Computed values

| Crystal | Space group | System | Theory | Remark | Result |
|---|---|---|---|---|---|
| intermetallic La₂PtPd | - | film with its surfaces parallel to the (112̄0) planes, film thickness ~8 Å, {110}-oriented with respect to the parent cubic axes, Gd in place of the outermost La | PBEsol | - | average nearest-neighbour interatomic distance 2.793 Å; thickness between the outermost atoms 6.336 Å; nearest-neighbor distance between a substituted site and the rest of the film 2.752 Å |
| (100) tetragonal intermetallic Mg₅Zn₄ surface | I4/mmm, no. 139 | 8.7 Å thick film | HSEsol | - | work function Φ 3.47 eV |
| rock salt GaN | - | Ta at the Ga position, site fraction 1/27 | PBEsol | - | ΔE_sub -0.79 eV |
| tetragonal SnMoO₄ (tin molybdenum oxide) | I4₁md, no. 109 | (110) face, 4.7 Å thick film | N12 | not the ground state | VBM depth below vacuum 6.62 eV |
| tetragonal TiRb₂BrCl₅ | I4mm, no. 107 | - | SOGGA | - | volume per atom 27.5 Å^3/atom |
| Cu2Cr3TaS8 | P2/m | Cd substituting for Cu, 1 in 4 | r²SCAN | not the ground state | ΔE_sub -0.30 eV |
| BaAuGe2 | Cmcm | (001) surface, 11.2 Å film | r²SCAN | - | surface energy σ 0.72 J/m² |
| rhombohedral LaAgAl₄Ge₂ (lanthanum silver aluminum germanide) | R3̄m, no. 166 | (101̄0) face, 3.7 Å thick film | HSE06 | - | work function Φ 4.25 eV |
| (100) tetragonal intermetallic FePt₂Ni surface | I4̄m2, no. 119 | 9.3 Å thick film | HISS | - | work function Φ 4.80 eV |
| (100) monoclinic intermetallic PdNi₄ surface | C2/m, no. 12 | 7.2 Å thick film | PET-OMat-S (machine-learned potential) | - | surface energy σ 1.96 J/m² |
| (311) L12 Fe₃Ge surface | - | 5.4 Å thick film | r²SCAN | - | work function Φ 4.30 eV |
| rhombohedral intermetallic MgTi₃Co₄ | R3̄m, no. 166 | - | r2SCAN+rVV10 | doubtful | electronic density of states near the Fermi level (within about 0.4 eV) 0.379 states/eV per atom; spin polarization P close to the Fermi level 66.45 %; largest local spin magnetic moment μ_spin 1.178 Bohr magnetons |